First-principles data

Compound, Space group, Case, Functional, Result
cubic Co5Ti, "F-43m, No. 216", "(001) in-plane biaxial strain of +2.25%, no out-of-plane cell relaxation", MACE-MPA-0 (machine-learned potential), ΔE vs. the undeformed cell 15.85 meV/atom; mean in-plane normal stress in the tension-positive convention 8.828 GPa
rhombohedral Hg2CdMgSe4, "R3m, No. 160", "R3m-ordered, unlike-pair fraction 40%", HSE, calculated energy band gap 0.8 eV
LaMn2SiGeC, P4mm, -, r²SCAN, net spin moment 1.0 Bohr magnetons per atom
cubic LiBC4N4, "P-43m, No. 215", -, HSE, calculated min. direct gap 8.166 eV; Voigt–Reuss–Hill shear modulus 6.79 GPa; Young's modulus E in the Hill approximation 18.89 GPa; stiffness matrix element C11 33.67 GPa; stiffness matrix element C12 26.12 GPa; stiffness matrix element C44 10.06 GPa